{"formula": "Y3Ta7O22", "sg": "P-31c", "xc": "hybrid DFT (HSE06)", "calculated E_gap [eV]": 5.47}
{"formula": "TiOF2·2H2O", "sg": "P21", "xc": "G0W0 from r2SCAN", "calculated QP gap at the G0W0 level [eV]": 5.77}
{"formula": "monoclinic Ag5IF4", "sg": "C2/m", "xc": "hybrid DFT (HSE06)", "calculated minimum vertical gap between the valence and conduction bands [eV]": 1.20}
{"formula": "SrLaPrCo2ThO8", "sg": "Cm", "case": "(113) surface", "xc": "DFT (r2SCAN)", "remark": "may be polar", "surface energy per unit area [J/m2]": 0.95}